Simulation summary

formula & symmetry & method & remark & result & expt. \\
\hline
β-plumbous oxide & #57 & DFT (r2SCAN) & - & heat of formation -1.24 eV per atom & formation enthalpy -217.3 kJ/mol (massicot, 298 K) \\
Cu2Ni2MnF10 & #14 & r2SCAN+U & - & mass density 4.68 g/cc; signed distance to the hull of all other phases (positive above) 14 meV per atom & - \\
dimolybdenum pentoxide & #15 & hybrid DFT (HSE06) & - & magnetic moment 0.00 μB/atom & - \\
NdCu2Zn2Ga4 & #123 & DFT (r2SCAN) & 4f moments left out & magnetic moment 0.00 μB/atom & - \\